| compound | symmetry | case | functional | result |
|---|---|---|---|---|
| Al₃O₁₂Sc₂Y₃ | Ia3̄d, No. 230 | - | r²SCAN | bulk modulus 171 GPa |
| CoHgTiV | P4/nmm, No. 129 | - | r²SCAN | formation energy -0.11 eV per atom |
| Al₂Fe₅Mn | P4̄m2, No. 115 | (112)-oriented surface | RPBE | adsorption energy of whole N2 in RPBE -0.42 eV |
| Li₄Mo₄N₁₆Re₃Ta₃ | Amm2, No. 38 | - | PBEsol | calculated least direct gap 0.73 eV |